Simulation summary

Formula; Space group; System; Method; Result; observed
rock-salt LaP; Fm-3m; -; PET-OMAD-S (machine-learned potential); formation energy -1.41 eV/atom; formation enthalpy = -72.2 kcal/mol, or -1.57 eV/atom (NaCl type)
Ge2NiPt; #26; biaxial ε∥ = -2.4%, (001) plane; PET-OMat-S (machine-learned potential); volume per atom 15.0 Å³ per atom; -